Calculated properties

Fe$_{2}$AlB$_{2}$ (Cmmm), C atom occupying a B lattice site, dopant: C, 25% | DFT-LDA (remark: doubtful: the average over energy may be far from the value at the Fermi level itself, and can even change the other way) | DOS near E$_{F}$ (about ±0.4 eV): 0.441 states/eV per atom
C14 YOs2 (P63/mmc) | optB88-vdW | DOS near E$_{F}$ (about ±0.4 eV): 0.926 states/eV per atom
TaPbS$_{2}$ (P6$_{3}$/mmc) | GGA-PBEsol | DOS near E$_{F}$ (about ±0.4 eV): 0.298 states/eV per atom
PdTeSe (P3m1) | GGA-PBE | DOS near E$_{F}$ (about ±0.4 eV): 0.419 states/eV per atom
IrCuAl$_{4}$ (I422), Ga atom occupying an Ir lattice site, on 1 of 4 sublattice sites | GGA-PBE | DOS near E$_{F}$ (about ±0.4 eV): 0.397 states/eV per atom
NbSSe (Pm), neutral Nb vacancy (next to 4 S and 2 Se), 36-atom cell | r²SCAN+D3(BJ) (remark: doubtful) | DOS near E$_{F}$ (about ±0.4 eV): 0.479 states/eV per atom
YTaGa$_{2}$As$_{2}$ (F222) | GGA-PBE | DOS near E$_{F}$ (about ±0.4 eV): 0.458 states/eV per atom
BiNb$_{2}$SbS$_{4}$ (P$\bar{3}$m1), Br atom occupying a S lattice site (site 2 of 2), on 1 of 16 sublattice sites | GGA-PBE (remark: doubtful) | DOS near E$_{F}$ (about ±0.4 eV): 0.283 states/eV per atom
TaNbCN (R3m), Zr atom occupying a Nb lattice site, on 1 of 7 sublattice sites | GGA-PBEsol | DOS near E$_{F}$ (about ±0.4 eV): 0.313 states/eV per atom
Hf2TiN3 (Immm) | GGA-PBEsol | DOS near E$_{F}$ (about ±0.4 eV): 0.378 states/eV per atom
CuIn$_{5}$O$_{8}$ (F$\bar{4}$3m), neutral vacancy on the O sublattice (next to 4 In), 28-site supercell | GGA-PBE | DOS near E$_{F}$ (about ±0.4 eV): 0.270 states/eV per atom
bct Sn (I4/mmm), substitutional In atom, on 1 of 32 sublattice sites | GGA-PBE | DOS near E$_{F}$ (about ±0.4 eV): 0.541 states/eV per atom